compound; space group; system; method; remark; result
Br₅ClKV₂; Cm, monoclinic; -; PBEsol; -; ΔH_f -1.26 eV atom⁻¹
B2 rhodium aluminide; Pm-3m, cubic; antimony-for-aluminum substitution (Sb_Al), 1 in 16; r²SCAN; -; density of states within about 0.4 eV of the Fermi energy 0.454 states/eV per atom
PoTi; P6₃/mmc, hexagonal; hafnium-for-titanium substitution (Hf_Ti), 25% Hf; HSE06; -; density of states within about 0.4 eV of the Fermi energy 0.501 states/eV per atom
BiO₅PPb; P-1, triclinic; -; PBEsol; -; ΔH_f -1.83 eV atom⁻¹
AlAu₅ (10-10); P-62m, hexagonal; 12.9 Å film; HSE12s; doubtful; workfunction 4.86 eV
CsRbRuCl4Br2; I-4m2; -; PBEsol; -; net spin moment 0.22 μB per atom
H₃MgNi₂ (110); Cmce, orthorhombic; 8.0 Å film; r²SCAN; -; surface energy 1.07 J m-2
Al₄AsGa₄P₇; P1, triclinic; neutral vacancy on the gallium sublattice (V_Ga) (site 3 of 4), 32-atom cell, from the pure elements; r2SCAN+rVV10; doubtful: it includes the strain energy of another functional's geometry; defect formation energy 4.86 eV
TiAl; Pmma; -; optB86b-vdW; -; density of states within about 0.4 eV of the Fermi energy 1.006 states/eV per atom
Ba3Zn2Ge4; C2/m; -; r2SCAN+rVV10; -; ΔH_f -0.64 eV atom⁻¹
Al₄BaIr; Pmma, orthorhombic; -; PBEsol; -; "density of states within about 0.4 eV of the Fermi energy 0.349 states/eV per atom; polycrystalline shear modulus in the Voigt-Reuss-Hill approximation 41.53 GPa; Young's modulus (Voigt–Reuss–Hill average) 102.0 GPa; highest zone-center phonon frequency of the computed cell 478.1 cm^-1; Poisson's ratio (Hill) 0.228; v_L (polycrystal) 4.503 km/s"
AlRhRuSi (110); F-43m, cubic; 8.3 Å film; HSE12s; doubtful: it includes the strain energy of another functional's geometry; surface energy 1.85 J m-2